Computed values

When barium rhodium ruthenium oxide (BaRhRuO6) (space group P312, trigonal) is calculated with DFT-r2SCAN, the shear modulus is 35.6 GPa, the Young's modulus is 95.0 GPa, the Poisson ratio is 0.34, the density is 5.44 g/cm³, the hydrostatic bulk modulus is 85.3 GPa and the universal anisotropy index is 1.5.
When the Cr-Ir compound Cr5Ir (space group P4/mmm, tetragonal) is calculated with DFT-r2SCAN (remark: metallic, and in good metals electrons carry most of the heat), the bulk over shear modulus is 1.13, the longitudinal sound speed is 5.36 km/s, the transverse sound speed is 3.42 km/s, the mean sound speed is 3.76 km/s, the Debye temperature is 474 K and the minimum lattice thermal conductivity is 1.2 W/(m K).
When SrAg2GaSn (space group Imm2) is calculated with DFT-r2SCAN, the volume is 24 Å³ per atom.
We ran r²SCAN+U on Na2ZnMn2O6 (space group C2/m) and found that its mean Bader charge (Na) is 0.88 e, its mean Bader charge (Zn) is 1.34 e, its mean Bader charge (Mn) is 1.98 e and its mean Bader charge (O) is -1.18 e.
We ran DFT-r2SCAN on Sr2AlTiS5 (space group Cmc21) and found that its bulk over shear modulus is 1.73, its longitudinal sound speed is 5.26 km/s, its transverse sound speed is 3.01 km/s, its mean sound speed is 3.34 km/s, its Debye temperature is 353 K and its minimum lattice thermal conductivity is 0.79 W/(m K).
When zinc sulfide (ZnS) (space group P3m1, trigonal) is calculated with r²SCAN shifted to the HSE06 gap, the onset of direct absorption at 1 per μm is 3.40 eV, the calculated onset above band gap is 0.03 eV, the onset of direct absorption at 10 per μm is 4.56 eV, the direct absorption at 589 nm is 0.00 per μm and the efficiency of an ideal solar cell 0.5 μm thick by direct absorption is 1.6 %.
When strontium scandium gallium sulfide (Sr2ScGaS5) (space group Cmc21, orthorhombic) is calculated with DFT-r2SCAN, the electrons per atom (filled shells, Sc 3d) is 1.6, the electrons per atom (filled shells, Ga 4s) is 1.0, the band centre from the valence band top (filled shells, Ga 4s) is -7.48 eV, the electrons per atom (filled shells, Ga 4p) is 1.7, the electrons per atom (filled shells, S 3p) is 5.0 and the band centre from the valence band top (filled shells, S 3p) is -1.76 eV.
When C12H8FN2O2V (space group P-1) is calculated with r²SCAN+rVV10 shifted to the HSE06 gap, the onset of direct absorption at 1 per μm is 3.57 eV, the calculated onset above band gap is 0.10 eV, the onset of direct absorption at 10 per μm is 3.75 eV, the direct absorption at 589 nm is 0.00 per μm and the efficiency of an ideal solar cell 0.5 μm thick by direct absorption is 1.0 %.
We ran DFT-r2SCAN on CsAgRhF6 (space group P312) and found that its hole mass (in the ab plane) is 15 m_e.
When calcium yttrium molybdenum oxide (Ca2YMoO6) (space group C2/m, monoclinic) is calculated with r²SCAN+U, the bulk modulus is 150 GPa.
When the Ti-Nb-Mo compound TiNb4Mo (space group P-3m1, trigonal) is calculated with DFT-r2SCAN, the quadrupole coupling size (Mo) is 0.831 MHz and the highest NQR line (Mo) is 0.249 MHz.
When C20H17NO (space group P-1, triclinic) is calculated with DFT-HSE06, the calculated least direct gap is 4.06 eV and the calculated band gap with spin-orbit coupling is 4.04 eV.
When 33R-SiC is calculated with r²SCAN shifted to the HSE06 gap, the onset of direct absorption at 1 per μm is 4.62 eV, the calculated onset above band gap is 1.74 eV, the onset of direct absorption at 10 per μm is 5.40 eV, the direct absorption at 589 nm is 0.00 per μm and the efficiency of an ideal solar cell 0.5 μm thick by direct absorption is 0.0 %.
We ran DFT-r2SCAN on Ba2PdAu (space group Fm-3m) and found that its mean interband ε2 from 800 to 2500 nm is 1.1.
We ran r²SCAN shifted to the HSE06 gap on NaBaBiHfO6 (space group F-43m, cubic) and found that its onset of direct absorption at 10 per μm is 4.14 eV, its direct absorption at 589 nm is 0.00 per μm and its efficiency of an ideal solar cell 0.5 μm thick by direct absorption is 0.1 %.
When rubidium potassium gold oxide (Rb2KAuO2) (space group Pnnm, orthorhombic) is calculated with r²SCAN+rVV10, the mean Bader basin volume (Rb) is 26.3 Å³, the mean Bader basin volume (K) is 20.8 Å³, the mean Bader basin volume (Au) is 32.8 Å³ and the mean Bader basin volume (O) is 16.6 Å³.